{"formula": "La₂Pd₄GeSb₃", "sg": "P4̄m2", "xc": "r²SCAN", "Bader volume averaged over La sites [Å^3]": 23.1, "Bader volume averaged over Pd sites [Å^3]": 20.8, "Bader volume averaged over Ge sites [Å^3]": 19.3, "Bader volume averaged over Sb sites [Å^3]": 23.9}
{"formula": "BiCrF6", "sg": "R-3", "xc": "r²SCAN+U", "local magnetic moment on Cr [μB]": 2.41}
{"formula": "YAgTeSe", "sg": "Cmm2", "xc": "r²SCAN+rVV10 shifted to the HSE06 gap", "n(0)": 2.95, "high-frequency dielectric constant ε_∞": 8.70, "refractive index n (λ = 589 nm)": 3.49, "long-wavelength birefringence": 0.078, "birefringence at a wavelength of 589 nm": 0.180, "optical absorption edge at 1 μm⁻¹ (direct transitions only) [eV]": 1.90}
{"formula": "NaLi₂Fe(CO₃)(PO₄)", "sg": "P2₁", "xc": "r²SCAN+U shifted to the HSE06 gap", "n(0)": 1.63, "high-frequency dielectric constant ε_∞": 2.65, "refractive index n (λ = 589 nm)": 1.64, "long-wavelength birefringence": 0.080, "birefringence at a wavelength of 589 nm": 0.083, "V-number": 58}
{"formula": "MoRhPt", "sg": "I4mm", "xc": "r²SCAN", "interband ε_2 at 0.5 eV": 69, "interband ε_2 at 0.75 eV": 82, "interband ε_2 at 1 eV": 73, "interband ε_2 at 1.25 eV": 58, "interband ε_2 at 1.5 eV": 56, "interband ε_2 at 2 eV": 35}
{"formula": "BiTeO₄", "sg": "C2/c", "xc": "r²SCAN", "interband ε_2 at 0.5 eV": 9.6, "interband ε_2 at 0.75 eV": 8.3, "interband ε_2 at 1 eV": 2.7, "interband ε_2 at 1.25 eV": 1.2, "interband ε_2 at 1.5 eV": 0.71, "interband ε_2 at 2 eV": 0.66}
{"formula": "BaCe₂CuS₅", "sg": "I4/mcm", "xc": "r²SCAN", "energy above the hull (EAH) [meV atom⁻¹]": 0.0, "E_coh [eV atom⁻¹]": 5.20, "mass per unit volume [g/cm³]": 5.25}
{"formula": "NaCuScTe₃", "sg": "P2₁/m", "xc": "r²SCAN+rVV10", "λ at the reflectance dip [nm]": 410, "reflectance at the dip [%]": 23}
{"formula": "BiPaTe₄", "sg": "P2/m", "xc": "r²SCAN+rVV10 shifted to the HSE06 gap", "refractive index at 589 nm at 9° to the c axis": 3.61, "refractive index at 589 nm nearly normal to the bc plane": 4.66, "n (E ∥ b, λ = 589 nm)": 4.70}
{"formula": "NiPd₂Zn₄", "sg": "I4/mmm", "xc": "r²SCAN", "electric field gradient (EFG) V_zz at nickel nuclei [×10²¹ V/m²]": -1.77, "Ni quadrupolar asymmetry parameter η_Q": 0.00, "Ni NQCC (absolute value) [MHz]": 6.95, "highest ν_NQR(Ni) [MHz]": 3.47, "electric field gradient (EFG) V_zz at palladium nuclei [×10²¹ V/m²]": 1.77, "Pd quadrupolar asymmetry parameter η_Q": 0.00}
{"formula": "Ca₂ScInO₅", "sg": "Cmc2₁", "xc": "r²SCAN + SOC", "spin-splitting energy ΔE (VB) [meV]": 1, "conduction-band spin splitting Δ_c [meV]": 0.00}
{"formula": "Rb₂Cu₂NiF₆", "sg": "C2/m", "xc": "r²SCAN+U", "net spin moment [μ_B/atom]": 0.0}
{"formula": "Ir(SH)Se", "sg": "P3m1", "xc": "r²SCAN+rVV10 shifted to the HSE06 gap", "n(0)": 2.96, "high-frequency dielectric constant ε_∞": 8.79, "refractive index n (λ = 589 nm)": 3.30, "long-wavelength birefringence": 0.447, "birefringence at a wavelength of 589 nm": 0.541, "optical absorption edge at 1 μm⁻¹ (direct transitions only) [eV]": 2.62}
{"formula": "Li₂ZnSiTe₄", "sg": "I4̄", "xc": "HSE06", "computed minimum direct band gap [eV]": 2.64, "computed E_gap with SO coupling [eV]": 2.12, "computed E_g^dir (with SOC) [eV]": 2.54}
{"formula": "Nb₇S₈", "sg": "P3m1", "xc": "r²SCAN", "electronic density of states at the Fermi level N(E_F) [per eV per atom]": 0.56}
{"formula": "La2Ni4ZnGe3", "sg": "P-4m2", "xc": "r²SCAN", "average QTAIM charge of La [e]": 1.53, "average QTAIM charge of Ni [e]": -0.44, "average QTAIM charge of Zn [e]": 0.04, "average QTAIM charge of Ge [e]": -0.45}
{"formula": "IrCuZn₂", "sg": "Pmmn", "xc": "r²SCAN", "real dielectric function ε_1(633 nm)": -10, "imaginary part of the dielectric function at 633 nm": 17}
{"formula": "Ni₂AuSi₄", "sg": "R3̄m", "xc": "r²SCAN", "real dielectric function ε_1(633 nm)": 8.3, "imaginary part of the dielectric function at 633 nm": 17}
{"formula": "NaCoPO₄", "sg": "P2₁/c", "xc": "HSE06", "computed energy gap [eV]": 5.0}
{"formula": "BaPd₂GeSe₄", "sg": "I4̄2m", "xc": "r²SCAN+rVV10", "cell volume per atom [Å3/atom]": 24}
{"formula": "Ba₂BiSbSe₅", "sg": "Cmc2₁", "xc": "r²SCAN+rVV10", "total DOS at the Fermi energy calculated with SOC [per eV per atom]": 0.10}
{"formula": "RuIrGaSi", "sg": "F4̄3m", "xc": "r²SCAN", "real dielectric function ε_1(633 nm)": 3.9, "imaginary part of the dielectric function at 633 nm": 15}
{"formula": "Zr2Co2Ga", "sg": "Immm", "xc": "r²SCAN", "elastic constant C11 [GPa]": 203, "elastic constant C12 [GPa]": 102, "elastic constant C13 [GPa]": 120, "elastic constant C22 [GPa]": 253, "elastic constant C23 [GPa]": 87.4, "elastic constant C33 [GPa]": 208}
{"formula": "(O₂)Zn₂F₆", "sg": "P2/c", "xc": "r²SCAN+rVV10", "plasma energy ħω_p [eV]": 0.52, "v_F,rms [×10⁵ m/s]": 1.17, "electrical resistivity times electron MFP [×10⁻¹⁶ Ω m²]": 236, "lowest Drude plasma frequency [eV]": 0.12, "plasma frequency along the direction where it is highest [eV]": 0.87, "product of bulk resistivity and mean free path (ρ_0λ) along the optimal axis [×10⁻¹⁶ Ω m²]": 89.3}